DFT results

Zr-site Zn in amorphous Zr41Si11N48, mean across local environments, one per site | RPBE on r2SCAN geometries (remark: not checked against measurements; a learned potential made the glass; other atoms move most in some hops; some hops don't start from their lowest state; only 2 sites gave a value; sites were chosen for an easy hop of the host's atom) | ΔE‡ for the hop into a neighboring Zr vacancy 0.39 eV
Zr-site P in amorphous ZrB2, mean across local environments, one per site | r2SCAN meta-GGA (remark: not checked against measurements; a learned potential made the glass; some hops end in hardly any well; sites were chosen for an easy hop of the host's atom) | ΔE‡ for the hop into a neighboring Zr vacancy 0.48 eV